* amorphous InGaZnO4, O atom (bonded to 3 In; 3.96 Å from the defect) at interstitial H (charge -1; as a hydroxyl; nearest metals Zn at 2.3 Å, Ga at 2.3 Å, In at 2.6 Å, Ga at 2.7 Å and Ga at 3.2 Å): r²SCAN (remark: not checked against measurements; a learned potential made the glass; it may ionize in a larger cell; metals trap two of the electrons, and in HSE06 such forms are almost never as stable as charge +1; includes a lasting rearrangement of the glass; without the cell's charged background, about 0.2 eV higher per unit of positive charge; with the core hole its sign may differ) O 1s binding energy shift in the initial-state approximation, relative to the O mean in the pristine film -0.63 eV, initial-state contribution to the O 1s binding energy shift, referenced to the same atom with no defect present -0.11 eV